Computed values

Task: estimate the HSE result for a Hf atom (bonded to 6 O at 2.07 to 2.33 Å; 2.0 Å from the defect's centre; 1.4 Å into the monoclinic HfO2 from the interface) at an O vacancy (charge 0; 1.5 Å into the monoclinic HfO2 from the interface) in a stack of m-HfO2(001) on a-SiO2 (remark: one small model of the interface).
Answer: ground-state Hf partial charge from intrinsic atomic orbitals 1.37 e